Calculated properties

At the ωB97M-V//ωB97X-D3(BJ) level, the gas-phase dissociative electron attachment e⁻ + AlH2(OiPr) → AlH(OiPr) + H⁻ (remark: not checked against measurements) shows a thermochemical onset at 0 K of 2.89 eV. At the B2GP-PLYP-D3(BJ)//ωB97X-D3(BJ) level, e + CF3OCF=CF2 → CF3OCFCF + F+ + 2e (dissociative ionization, gas phase) (parent molecule: perfluoro(methyl vinyl ether)) (remark: this method's mean absolute error is over its lab check's limit) shows a thermochemical onset at 0 K of 22.78 eV. According to PBE0-D3(BJ)//ωB97X-D3(BJ), the gas-phase ion-pair formation e⁻ + Mo(EtCp)(CO)(NO) → Mo(EtCp)(CO)⁺ + NO⁻ + e⁻ (remark: not checked against measurements) has a thermochemical onset at 0 K of 9.36 eV. According to r2SCAN-D4//ωB97X-D3(BJ), the gas-phase EI fragmentation InBr2 + e⁻ → [InBr]⁺ + Br + 2e⁻ (remark: not checked against measurements) has a thermochemical onset at 0 K of 10.82 eV. At the B2GP-PLYP-D3(BJ)//ωB97X-D3(BJ) level, the gas-phase dissociative ionization e⁻ + Ph → C6H4 (SMILES c1ccccc#1) + H⁺ + 2 e⁻ (parent molecule: phenyl radical) (remark: not checked against measurements) shows a thermochemical onset at 0 K of 17.08 eV. At the B2GP-PLYP-D3(BJ)//ωB97X-D3(BJ) level, the Br⁻ + Fe channel in DEA to gaseous FeBr (remark: not checked against measurements; a ground state's spin is unsure) shows a thermochemical onset at 0 K of -0.43 eV. According to ωB97M-V//ωB97X-D3(BJ), the ionizing collision of an electron with a free Ta(CF3)F4 molecule producing Ta(CF3)F3 + F⁺ + 2e (remark: not checked against measurements) has a thermochemical onset at 0 K of 23.37 eV. At the r2SCAN-D4//ωB97X-D3(BJ) level, the gas-phase dissociative electron attachment e⁻ + TiMeCl3 → TiCl3⁻ + CH3 (remark: not checked against measurements) shows a thermochemical onset at 0 K of 0.46 eV. According to CCSD(T)//ωB97X-D3(BJ), the gas-phase ion-pair formation e⁻ + Si(allyl)H3 → Si(allyl)H2⁺ + H⁻ + e⁻ (remark: not checked against measurements) has a thermochemical onset at 0 K of 9.73 eV. According to ωB97M-V//ωB97X-D3(BJ), the gas-phase dissociative electron attachment e⁻ + SiH3(NsBu2) → SiH3⁻ + NsBu2 (remark: not checked against measurements) has a thermochemical onset at 0 K of 2.30 eV. According to ωB97M-V//ωB97X-D3(BJ), the gas-phase dissociative ionization e⁻ + RuF2(CO)4 → RuF(CO)4⁺ + F + 2 e⁻ (remark: not checked against measurements) has a thermochemical onset at 0 K of 11.45 eV. At the PBE0-D3(BJ)//ωB97X-D3(BJ) level, dissociative ionization of gaseous CH2=NH to HCNH⁺ + H + 2e⁻ by electron impact (parent molecule: methanimine) shows a thermochemical onset at 0 K of 11.17 eV. According to ωB97M-V//ωB97X-D3(BJ), the Cl⁻ + Rh channel in DEA to gaseous RhCl (remark: not checked against measurements; a ground state's spin is unsure; an atom's spin-orbit lowering may be too small) has a thermochemical onset at 0 K of 0.14 eV. At the CCSD(T)//ωB97X-D3(BJ) level, the gas-phase dissociative electron attachment e⁻ + PH2Et → PH2⁻ + C2H5 (remark: not checked against measurements) shows a thermochemical onset at 0 K of 1.70 eV. At the B2GP-PLYP-D3(BJ)//ωB97X-D3(BJ) level, the gas-phase dissociative ionization e⁻ + MoCl2(OEt) → MoCl(OEt) + Cl⁺ + 2 e⁻ (remark: not checked against measurements) shows a thermochemical onset at 0 K of 17.16 eV. At the PBE0-D3(BJ)//ωB97X-D3(BJ) level, the gas-phase dissociative ionization e⁻ + PtMe(cod) → PtMe + cod⁺ + 2 e⁻ (cod: 1,5-cyclooctadiene) (remark: not checked against measurements) shows a thermochemical onset at 0 K of 10.60 eV. At the PBE0-D3(BJ)//ωB97X-D3(BJ) level, the gas-phase dissociative ionization e⁻ + Si(CF3)Cl → Si(CF3) + Cl⁺ + 2 e⁻ (remark: not checked against measurements) shows a thermochemical onset at 0 K of 17.41 eV. At the ωB97M-V//ωB97X-D3(BJ) level, the gas-phase ion-pair formation e⁻ + ZnHMe → ZnH⁺ + CH3⁻ + e⁻ (remark: not checked against measurements) shows a thermochemical onset at 0 K of 10.92 eV. According to ωB97M-V//ωB97X-D3(BJ), the process Si(O)H2(g) + e⁻ → Si(O)H⁺(g, rearranged) + H(g) + 2e⁻ (remark: not checked against measurements) has a thermochemical onset at 0 K of 9.51 eV. At the B2GP-PLYP-D3(BJ)//ωB97X-D3(BJ) level, the gas-phase dissociative ionization e⁻ + Hf(tBu)(OMe)3 → Hf(OMe)3 + tBu⁺ + 2 e⁻ (remark: not checked against measurements) shows a thermochemical onset at 0 K of 9.67 eV. At the CCSD(T)//ωB97X-D3(BJ) level, e + Zn(SiH3) → Zn+ + SiH3- + e (ion-pair production, gas phase) (remark: not checked against measurements) shows a thermochemical onset at 0 K of 8.57 eV. According to B2GP-PLYP-D3(BJ)//ωB97X-D3(BJ), the gas-phase dissociative ionization e⁻ + SiH2ClBr → SiH2Br + Cl⁺ + 2 e⁻ (remark: not checked against measurements) has a thermochemical onset at 0 K of 17.48 eV. According to B2GP-PLYP-D3(BJ)//ωB97X-D3(BJ), the gas-phase ion-pair formation e⁻ + PO2Cl → POCl⁺ + O⁻ + e⁻ (remark: not checked against measurements) has a thermochemical onset at 0 K of 14.40 eV. According to PBE0-D3(BJ)//ωB97X-D3(BJ), the gas-phase ion-pair formation e⁻ + n-Si4H10 → SiH3SiH2SiH2SiH2⁺ (rearranged) + H⁻ + e⁻ (parent molecule: tetrasilane) (remark: not checked against measurements) has a thermochemical onset at 0 K of 9.44 eV.